When a Si atom (in Cl5Si2; bonded to 3 Cl and Si) of the adsorbed product of the step O-H* + Si2Cl6 → O-Si(SiCl3)Cl2* + HCl (SiCl3 = trichlorosilyl) on monoclinic HfO2(001) hydroxylated to 7.6 bridged OH groups/nm² (coverage 0.95 per nm²) is calculated with PBEsol ΔSCF on r²SCAN+rVV10 geometries (remark: its lab check passed, but had no case like this; the product may have lower forms), the Si 2p3/2 binding energy (referenced to the vacuum level of the adsorbate-free surface, calibrated to one measured line) is 106.98 eV.